Calculated properties

- monoclinic Au9InSn2 [P2, monoclinic], (001) plane strained biaxially by +3.6%: DFT (r2SCAN) maximum first-shell In–neighbour separation r_max 3.235 Å, ε_⊥ (normal to the (001) plane) -5.321 %
- hexagonal WMoN2 [P63/mmc, hexagonal], [0001] axis strained uniaxially by +0.75%: DFT-PBEsol volume per atom 10.0 A^3/atom
- Sc2InAlN4 [P2/m]: DFT (LDA) ΔE_f -1.68 eV per atom
- cubic NaBi3 [Pm-3m, cubic]: MACE-MPA-0 (machine-learned potential) (remark: without LO-TO splitting) top zone-centre optical mode 124 1/cm
- 3C-silicon carbide, [001] axis strained uniaxially by +1%: DFT-PBE calculated electronic band gap 1.31 eV [measured: unstrained SiC (3C, F-43m): band gap = 2.2 eV (298 K)]
- TiPtSi [F-43m]: DFT-PBE ε(0) 23.5
- monoclinic Pt4Ni4Ge3V5 [Pm, monoclinic]: RPBE magnetic moment 0.20 Bohr magnetons per atom
- TiSe2, sheet: DFT-PBE avg. NN distance r_NN 2.565 Å, distance between the outermost atomic planes 3.103 Å, a-axis lattice constant 3.538 Å, mean bond length between the Se site and its 3 nearest neighbours 2.565 Å
- In2GaNSb2 [P3m1]: DFT-PBE ΔE_f 0.21 eV per atom
- monoclinic FeCo2Ni [C2/m, monoclinic], [010] axis strained uniaxially by +3%: DFT (LDA) density of states N(E) averaged over approximately E_F ± 0.2 eV 1.113 states/eV per atom, ⟨v_F⟩ 2.541 10⁵ m/s, electron spin polarization in an energy window around E_F -69.28 %, max. atomic spin moment m_s 2.628 Bohr magnetons
- Hg3Al2S6 [R3]: SevenNet-l3i5 (machine-learned potential) ΔE_f -0.53 eV per atom
- tetragonal Sr2MnFeO6 [P4/mmm, tetragonal], +2.25% shear, axes [110] and [001]: r2SCAN+rVV10 density of states N(E) averaged over approximately E_F ± 0.2 eV 0.091 states/eV per atom, electron spin polarization in an energy window around E_F 64.11 %, max. atomic spin moment m_s 3.278 Bohr magnetons
- tetragonal GeSnO2 [P4mm, tetragonal]: r2SCAN+rVV10 average electron effective mass 0.26 m₀
- trigonal NbWS3Se [P3m1, trigonal], [11-20] axis strained uniaxially by -2%: optB86b-vdW density of states N(E) averaged over approximately E_F ± 0.2 eV 0.445 states/eV per atom
- trigonal Ge3Si [P3m1, trigonal], (0001) plane strained biaxially by -1.5%: DFT-PBE energy relative to the unstrained structure 5.909 meV atom⁻¹, mean biaxial stress (tension positive) -2.734 GPa
- orthorhombic FeBiCl [Pmn21, orthorhombic]: SevenNet-0 (machine-learned potential) (remark: doubtful: it relaxed to a cell whose proportions differ from the given one's by over 8%) lowest zone-centre optic mode frequency (negative when imaginary) 32.32 1/cm